Calculated properties

* TaNb3 (Fm-3m), (110) surface, 9.4 Å film: r2SCAN meta-GGA electron work function 4.69 eV
* ordered NiGe₀.₅Si₀.₅ (P2₁/m), (010) facet, 6.7 Å film: GGA-PBEsol electron work function 4.74 eV
* LaPtGe (I41md), (110) surface, 7.6 Å film: r2SCAN meta-GGA electron work function 3.57 eV
* B2 ZrRu, (110) facet, 6.9 Å film: GGA-PBE electron work function 3.92 eV
* NbAs (I4₁md), (110) facet, 4.9 Å film: optB88-vdW electron work function 4.83 eV
* NiRuSi₄ (P4/mmm), (101) facet, 12.8 Å film: GGA-PBE electron work function 4.97 eV
* Al₃Rh₂Ir (C2/m), (001) facet, 19.0 Å film: GGA-PBEsol electron work function 4.99 eV
* YPdGe (F-43m), (110) surface, 4.5 Å film: r2SCAN meta-GGA electron work function 3.16 eV
* FeMnTe₂ (P-3m1), (10-10) facet, 7.2 Å film: DFT-LDA electron work function 4.68 eV
* Co₂Fe, (0001) film, about 12 Å thick ({111} on the underlying cubic axes): GGA-PBE electron work function 4.89 eV
* rhombohedral Ni₃S₂, (10-11) facet, 8.1 Å film: GGA-PBE electron work function 4.63 eV
* YCl, sheet: GGA-PBEsol electron work function 4.73 eV
* delta1-MoN, (11-20) facet, 4.3 Å film: r2SCAN meta-GGA electron work function 4.07 eV; vs observed: MoN (phase not stated): work function 5.33 eV (capacitor top electrode material)
* IrO₂, (100) film, about 11 Å thick, with S for the outermost O: r2SCAN+SOC electron work function 5.54 eV
* Nb₂C, (10-10) film, about 8 Å thick: GGA-PBE electron work function 3.30 eV
* CSi₇ (Cm), (010) facet, 9.1 Å film: WC electron work function 4.87 eV
* MoGeSi (Fdd2), (010) facet, 4.4 Å film: DFT-LDA electron work function 4.59 eV
* Au₂SrAs₂ (P4/nmm), (100) facet, 9.0 Å film: GGA-PBE electron work function 4.18 eV
* L11 CuNi (R-3m), (10-10) facet, 3.6 Å film: AM05 electron work function 4.72 eV
* C16 FeZr₂, (101) facet, 6.3 Å film: DFT-LDA electron work function 4.08 eV
* WN (P63mc), (10-10) surface, 5.0 Å film: GGA-PBEsol electron work function 5.01 eV; vs observed: WN (phase not stated): work function 5 eV
* ordered MoS₀.₇₅Te₁.₂₅ (Pm), sheet, 2 layers: PBE+D3(BJ) (remark: doubtful) electron work function 4.94 eV
* TiS, (10-10) film, about 8 Å thick, with O for the outermost S: GGA-PBE electron work function 2.59 eV
* Rh₂Ru₅ (C2/m), (100) facet, 4.4 Å film: GGA-PBEsol electron work function 4.81 eV